* SiO2(101) (α-cristobalite, 4.9 single silanols/nm²), band of the Si-O stretch of O bonded to Hf and Si (mixed with the Hf-O stretch of O bonded to Hf and Si; one mode per cell) at the reacting site after the step O-H* + Hf(OiPr)4 → O-Hf(OiPr)3* + iPrOH, slab model with a cell area of 1.6 nm²: DFT-PBEsol (remark: such values missed their lab check in r2SCAN+rVV10; another conformer than in r2SCAN+rVV10; the product may have lower forms) wave number (harmonic) 1033 cm^-1